When an Al atom (in C4H10Al; bonded to 2 C, and to 2 O of the surface) of reacted AlEt3 (split into C4H10Al (on O) and C2H5 (on Zn)) on hydroxylated wurtzite ZnO(0001) (5.6 bridging OH/nm²) (adsorption density 0.92 nm⁻²) is calculated with r2SCAN on r2SCAN+rVV10 geometries (remark: the slab has an unscreened polarization field; other products may be lower), the atoms-in-molecules (AIM) charge on Al in the ground state is 2.38 e, the QTAIM charge of Al in the presence of the core hole, including the hole's charge is 2.58 e and the adsorbate's uptake of Bader electrons in response to core ionisation (overstates the charge transfer) is 0.31. When a surface Al atom (bonded to 3 N, and to N of the adsorbate; level with the adsorbate-free surface's top heavy atom; one of 2 alike) beside reacted HfCp(NMe2)3 (split into C9H17HfN2 (on Al and N) and C2H6N (on Al)) on clean AlN(10$\bar{1}$0) slab (adsorption density 0.59 nm⁻²) is calculated with r2SCAN on r2SCAN+rVV10 geometries (remark: other products may be lower), the atoms-in-molecules (AIM) charge on Al in the ground state is 2.39 e and the QTAIM charge of Al in the presence of the core hole, including the hole's charge is 2.65 e. When decohesion at a (0001) layer of aluminum atoms substituting for ruthenium in Ru (P6$_{3}$/mmc) (15.79 Al atoms/nm² (1 per primitive in-plane cell), charge-neutral supercell, cleavage plane between atomic layers 2.13 Å apart, Al in the crystal prior to cleavage) is calculated with DFT-r2SCAN, the partial charge on aluminum from Bader analysis is 1.85 e, the minimum Al-Ru distance is 2.612 Å and the sheet-normal dilatation is -0.16 Å. We ran r2SCAN on r2SCAN+rVV10 geometries on a surface Al atom (bonded to 3 O, and to Si of the adsorbate; 0.5 Å above the adsorbate-free surface's top heavy atom) beside intact adsorbed SiH2 on bare α-Al$_{2}$O$_{3}$ (0001) substrate (adsorption density 0.73 nm⁻²) (remark: at best metastable, as a reacted form is lower) and found that its atoms-in-molecules (AIM) charge on Al in the ground state is 2.34 e and its QTAIM charge of Al in the presence of the core hole, including the hole's charge is 2.16 e. When a surface Al atom (bonded to 9 Al, and to C of the adsorbate; 0.1 Å above the adsorbate-free surface's top heavy atom) beside the adsorbed product of the step CoCp(CO)2 → Co(C5H5)(CO)* + CO* on adsorbate-free Al (111) facet (adsorption density 0.91 nm⁻²) is calculated with r2SCAN on r2SCAN+rVV10 geometries (remark: the product may have lower forms), the atoms-in-molecules (AIM) charge on Al in the ground state is 0.62 e and the QTAIM charge of Al in the presence of the core hole, including the hole's charge is -0.72 e. When Be$_\text{B}$–Al$_\text{B}$ in h-BN (at the measured lattice, charge -1, atom: Al with 4 N at 1.75 to 2.01 Å, part of the defect) is calculated with DFT-r2SCAN, the QTAIM atomic charge of Al in the ground state is 2.40 e. When a surface Al atom (bonded to 6 Ru and 3 Al, and to 2 C of the adsorbate; 0.2 Å below the adsorbate-free surface's top heavy atom) beside intact adsorbed RuCp2 on clean RuAl(110) slab (adsorption density 1.00 nm⁻²) is calculated with r2SCAN on r2SCAN+rVV10 geometries (remark: partly dissociated, with a bond stretched by over 18%; at best metastable, as a reacted form is lower), the atoms-in-molecules (AIM) charge on Al in the ground state is 2.06 e and the QTAIM charge of Al in the presence of the core hole, including the hole's charge is 0.82 e. We ran DFT-r2SCAN on Al on Y's site next to interstitial O in cubic Y2O3 (Ia-3) (charge -2, on the Y site with 6 O at 2.25 to 2.33 Å, atom: Al with 4 O at 1.75 to 1.83 Å, part of the defect) and found that its QTAIM atomic charge of Al in the ground state is 2.47 e. We ran DFT-r2SCAN on Al diffusion via vacancies in Ni$_{3}$Si (Pm$\bar{3}$m) (substitutional on the Ni site, paired with V_Ni) and found that its Bader charge on Al at the saddle point is 2.14 e, its magnetic moment of Al at the transition state is 0 Bohr magnetons, its relaxation volume at the saddle point is 2.3 Å³, its closest Al-Ni contact in the saddle-point configuration is 2.31 Å and its closest Al-Si contact in the saddle-point configuration is 2.59 Å. We ran DFT-r2SCAN on AlV$_{2}$C (P6$_{3}$/mmc) (MAX phase) and found that its Bader net atomic charge on Al with 6 V and 6 Al nearest neighbours is -0.26 e, its Bader atomic charge on V, site with 3 C neighbours is 1.00 e and its Bader atomic charge on C, site with 6 V neighbours is -1.74 e. We ran r2SCAN on r2SCAN+rVV10 geometries on an Al atom (in C3H11AlN; bonded to 2 H and N, and to 3 Mo of the surface) of reacted AlH3(NMe3) (split into C3H11AlN (on Mo) and H (on Mo)) on adsorbate-free Mo (110) facet (adsorption density 0.89 nm⁻²) (remark: other products may be lower) and found that its atoms-in-molecules (AIM) charge on Al in the ground state is 1.55 e, its QTAIM charge of Al in the presence of the core hole, including the hole's charge is 0.77 e and its adsorbate's uptake of Bader electrons in response to core ionisation (overstates the charge transfer) is 1.41. When F$_\text{O}$–Al$_\text{Ge}$ in rutile GeO$_{2}$ (charge 0, atom: Al with 5 O at 1.82 to 1.90 Å and 1 F at 1.94 Å, part of the defect) is calculated with DFT-r2SCAN, the QTAIM atomic charge of Al in the ground state is 2.54 e.